DFT results

compound & space group & system & method & remark & average electron effective mass [mₑ] \\
\hline
SrCaTi2O6 & P4mm & +2.4% biaxial strain in the (001) plane & r2SCAN & doubtful & 0.63 \\